Task: estimate the DFT (PBEsol) result for the (100) WNbGe2Si2 surface [C2/m, no. 12] (t_film = 16.3 Å).
Answer: electron work function 4.26 eV